Simulation summary

| crystal | space group | case | method | remark | result |
|---|---|---|---|---|---|
| tetragonal RhCd2Zn3 | P4/mmm, no. 123 | - | r²SCAN | - | density of states within about 0.4 eV of the Fermi energy 0.310 states/eV per atom; highest phonon frequency at q = 0 for the cell used in the calculation 216.9 1/cm |
| monoclinic In4NSb2As | Pm, no. 6 | - | GGA-PBEsol | - | density of states within about 0.4 eV of the Fermi energy 0.146 states/eV per atom; Voigt–Reuss–Hill shear modulus 23.04 GPa; Young's modulus (Voigt–Reuss–Hill average) 60.67 GPa; highest phonon frequency at q = 0 for the cell used in the calculation 469.6 1/cm; ΔE_mix vs. Pmm2 In4NSb3 and Pmm2 In4NAs3 -1.497 meV atom⁻¹; ν (Hill average) 0.317 |
| Ti2RuSi2 | C2/m | - | GGA-PBEsol | doubtful: the average over energy may be far from the value at the Fermi level itself, and can even change the other way | density of states within about 0.4 eV of the Fermi energy 0.712 states/eV per atom |
| trigonal Hg4Si3GeTe4 | P3m1, no. 156 | - | r2SCAN+rVV10 | - | density of states within about 0.4 eV of the Fermi energy 0.306 states/eV per atom; highest phonon frequency at q = 0 for the cell used in the calculation 249.1 1/cm; ΔE_mix vs. P3m1 HgGeTe and P3m1 HgSiTe 0.087 meV atom⁻¹ |
| hexagonal WRh3 | P63/mmc, no. 194 | - | LDA | - | density of states within about 0.4 eV of the Fermi energy 0.713 states/eV per atom |
| CsCl-type ScZn | - | - | PBEsol+SOC | - | density of states within about 0.4 eV of the Fermi energy 0.864 states/eV per atom |
| rhombohedral ordered YSe0.5S0.5 | R3m, no. 160 | - | rMS-RPBEl | - | density of states within about 0.4 eV of the Fermi energy 0.238 states/eV per atom |
| W2AlGaS8 | Cm | +6.75% shear strain between [010] and [100] | LDA | - | density of states within about 0.4 eV of the Fermi energy 0.220 states/eV per atom; energy difference ΔE with respect to the unstrained lattice 13.20 meV atom⁻¹; shear stress σ_s 3.556 GPa |